DFT results

LiBeAs [P4/nmm], neutral As vacancy, 48-atom cell, from the pure elements
functional: PET-OMat-S (machine-learned potential)
energy of formation: 2.7 eV

rhombohedral NiAu [No. 166], neutral missing Ni atom (v_Ni), supercell of 32 atoms, under gold-rich conditions
functional: PBE
energy of formation: 0.8 eV

hexagonal BeSe [No. 186], neutral Be interstitial (Be_i), -3% biaxial (0001) strain, 36-atom supercell, Se-rich conditions
functional: PBE
remark: doubtful: it includes the strain energy of another functional's geometry
energy of formation: 6.0 eV

orthorhombic La2Ti2O7 [No. 36], neutral missing O atom (v_O) (site 1 of 7), vs. pure elements, 44 atoms/cell
functional: SevenNet-l3i5 (machine-learned potential)
energy of formation: 4.9 eV

monoclinic Ge3Si3N8 [No. 6], neutral missing N atom (v_N) (site 6 of 8), vs. pure elements, 28 atoms/cell
functional: SevenNet-0+D3(BJ) (machine-learned potential)
energy of formation: 3.2 eV

GeSi5 [I-4m2], neutral Ge vacancy, 30-atom cell, Ge-rich
functional: RPBE
remark: doubtful: it includes the strain energy of another functional's geometry
energy of formation: 3.0 eV

rhombohedral YLuO3 [No. 155], neutral missing O atom (v_O) (site 2 of 2), vs. pure elements, 30 atoms/cell
functional: PBE
energy of formation: 6.6 eV

trigonal Ti3AlN4 [No. 156], neutral Li at an interstitial site (Li_i), vs. pure elements, 32 atoms/cell
functional: PET-MAD-S 1.6 (machine-learned potential)
energy of formation: 1.5 eV

NbWSe2Te2 [P3m1], neutral Se vacancy (next to 3 Nb), 24-atom cell, from the pure elements
functional: SevenNet-l3i5 (machine-learned potential)
remark: doubtful: it includes the strain energy of another functional's geometry
energy of formation: 2.1 eV

trigonal InGaN2 [No. 156], neutral missing Ga atom (v_Ga) (site 1 of 2), 32-atom supercell, +1.5% in-plane biaxial strain, (0001)-oriented in the ordered crystal's frame, pure-element reservoirs
functional: PBEsol
energy of formation: 7.0 eV

orthorhombic BeNi3Al2 [No. 65], neutral antisite Be on the Ni sublattice (Be_Ni) (12-fold site), vs. pure elements, 24 atoms/cell
functional: PET-OMat-S (machine-learned potential)
energy of formation: 1.1 eV

Al4PAs2Sb [P-42m], neutral As-on-Sb antisite, 64-atom cell, from the pure elements
functional: PBE
energy of formation: -0.9 eV

monoclinic Na2MgSiO4 [No. 7], neutral Mg interstitial (Mg_i), vs. pure elements, 32 atoms/cell
functional: SCAN
remark: doubtful: it includes the strain energy of another functional's geometry
energy of formation: 3.6 eV

trigonal TiMo2SiC4 [No. 156], neutral missing C atom (v_C) (site 6 of 8), vs. pure elements, 48 atoms/cell
functional: PBEsol
energy of formation: 0.5 eV

tetragonal PbTiO3, neutral antisite Pb on the Ti sublattice (Pb_Ti), vs. pure elements, 30 atoms/cell
functional: PBEsol
energy of formation: 7.8 eV

orthorhombic TaNb3O8 [No. 65], neutral missing Nb atom (v_Nb) (site 2 of 2), vs. pure elements, 24 atoms/cell
functional: PBEsol
energy of formation: 1.3 eV

B2 ScCu [No. 221], neutral antisite Sc on the Cu sublattice (Sc_Cu), supercell of 32 atoms, under copper-rich conditions
functional: PBE
energy of formation: 2.3 eV

cubic GeTiO4 [No. 216], neutral antisite Ti on the Ge sublattice (Ti_Ge), vs. pure elements, 24 atoms/cell
functional: SevenNet-l3i5 (machine-learned potential)
energy of formation: -4.3 eV

monoclinic TaNb2C3 [No. 10], neutral missing Ta atom (v_Ta), vs. pure elements, 24 atoms/cell
functional: PET-OMat-S (machine-learned potential)
energy of formation: 4.3 eV

tetragonal NbP [No. 109], neutral Li at an interstitial site (Li_i), supercell of 36 atoms, under phosphorus-rich conditions
functional: r2SCAN+D3(BJ)-ATM
energy of formation: 0.8 eV

monoclinic Si5GeN8 [No. 6], neutral F at an interstitial site (F_i), vs. pure elements, 28 atoms/cell
functional: SevenNet-0 (machine-learned potential)
energy of formation: -0.6 eV

Al5N2PAs2 [R3m], neutral Al vacancy (site 5 of 5), 30-atom cell, from the pure elements
functional: PBE+D3(BJ)
remark: doubtful: it includes the strain energy of another functional's geometry
energy of formation: 2.6 eV

triclinic HfCl4 [No. 2], neutral missing Hf atom (v_Hf), supercell of 30 atoms, under chlorine-rich conditions
functional: r2SCAN+rVV10
remark: doubtful: it includes the strain energy of another functional's geometry
energy of formation: 0.8 eV

orthorhombic GeSi3O8 [No. 65], neutral missing Si atom (v_Si) (site 2 of 2), vs. pure elements, 24 atoms/cell
functional: r2SCAN
remark: doubtful
energy of formation: 15.1 eV